{"formula": "F on O's site in amorphous InGaZnO4", "case": "at an O site originally bonded to Ga at 1.86 Å, Zn at 1.97 Å, In at 2.21 Å", "xc": "r²SCAN", "remark": "a learned potential made the glass; not checked against measurements; one site in one model; includes a lasting rearrangement of the glass", "Fermi level, counted upwards from the conduction band minimum, at which the ion takes two electrons and parts into a neutral O vacancy and a distant ion (charge +1) [eV]": 0.74}